Calculated properties

| Crystal | Symmetry | System | Functional | Remark | Result |
|---|---|---|---|---|---|
| Co2NI | P-4m2, #115 | - | r²SCAN | doubtful: it includes the strain energy of another functional's geometry | formation energy from the elements 0.6 eV per atom |
| Cd2SSe | R-3m | +1.6% biaxial strain in the (0001) plane | PBE+D3 | - | mean atomic volume 22 Å³/atom |